formula; theory; result; expt.
In0.3125Al0.125Ga0.5625As/In0.4375Al0.5Ga0.0625As heterostructure (substrate: In0.375Al0.625As(001)); HSE06 with spin–orbit coupling; "electron barrier from the first layer into the second 0.299 eV; hole barrier from the first layer into the second 0.225 eV; calculated first layer's gap 0.946 eV; calculated second layer's gap 1.47 eV"; -
InP0.3125As0.6875/Al0.625Ga0.375P0.3125Sb0.6875 heterostructure (substrate: InP0.3125As0.6875(001)); HSE06 with spin–orbit coupling; "electron barrier from the first layer into the second 0.905 eV; hole barrier from the first layer into the second -0.344 eV; calculated first layer's gap 0.605 eV; calculated second layer's gap 1.17 eV"; -
InP/GaAs on In0.125Ga0.875As(001); HSE06 with spin–orbit coupling; "electron barrier from the first layer into the second 0.0951 eV; hole barrier from the first layer into the second -0.341 eV; calculated first layer's gap 1.42 eV; calculated second layer's gap 1.17 eV"; the interface of InP with GaAs: conduction band offset 0.43 eV (in size)
Zn0.75Cd0.25S0.6875Te0.3125/Zn0.6875Mg0.3125S0.0625Se0.9375 on GaAs(001); HSE06 with spin–orbit coupling; "electron barrier from the first layer into the second 0.236 eV; hole barrier from the first layer into the second 0.649 eV; calculated first layer's gap 1.74 eV; calculated second layer's gap 2.63 eV"; -
Al0.875In0.125N/Ga0.125Al0.875N heterostructure (substrate: AlN(0001)); HSE06 with spin–orbit coupling; "electron barrier from the first layer into the second 0.609 eV; calculated first layer's gap 4.46 eV; calculated second layer's gap 5.33 eV"; -
Zn0.5625Cd0.4375Se/Zn0.4375Cd0.3125Mg0.25S0.125Se0.875 on Zn0.625Cd0.375Se(001); HSE06 with spin–orbit coupling; "electron barrier from the first layer into the second 0.205 eV; hole barrier from the first layer into the second 0.271 eV; calculated first layer's gap 1.80 eV; calculated second layer's gap 2.27 eV"; -
Ga0.625Al0.375As/AlAs heterostructure (substrate: GaAs(001)); HSE06 with spin–orbit coupling; "electron barrier from the first layer into the second -0.210 eV; hole barrier from the first layer into the second 0.369 eV; calculated first layer's gap 1.81 eV; calculated second layer's gap 1.97 eV"; -
Si0.78125Ge0.21875/Si0.46875Ge0.53125 on Si(001); HSE06 with spin–orbit coupling; "electron barrier from the first layer into the second 0.125 eV; hole barrier from the first layer into the second -0.322 eV; calculated first layer's gap 0.956 eV; calculated second layer's gap 0.758 eV"; -
GaSb0.25As0.75/In0.5625Al0.375Ga0.0625As0.9375Sb0.0625 heterostructure (substrate: InP(001)); HSE06 with spin–orbit coupling; "electron barrier from the first layer into the second 0.0393 eV; hole barrier from the first layer into the second 0.399 eV; calculated first layer's gap 0.600 eV; calculated second layer's gap 1.04 eV"; -
In0.5Ga0.5As0.125P0.875/Ga0.5625In0.4375P heterostructure (substrate: Ga0.5625In0.4375P(001)); HSE06 with spin–orbit coupling; "electron barrier from the first layer into the second 0.0761 eV; hole barrier from the first layer into the second 0.122 eV; calculated first layer's gap 1.80 eV; calculated second layer's gap 1.99 eV"; -
Ga0.1875Al0.8125As/GaSb0.5625As0.4375 heterostructure (substrate: GaAs0.8125Sb0.1875(001)); HSE06 with spin–orbit coupling; "electron barrier from the first layer into the second -0.0177 eV; hole barrier from the first layer into the second -1.07 eV; calculated first layer's gap 1.87 eV; calculated second layer's gap 0.777 eV"; -
GaAs/Al0.8125Ga0.1875As0.4375P0.5625 heterostructure (substrate: GaAs(001)); HSE06 with spin–orbit coupling; "electron barrier from the first layer into the second -0.0600 eV; hole barrier from the first layer into the second 0.654 eV; calculated first layer's gap 1.30 eV; calculated second layer's gap 1.90 eV"; -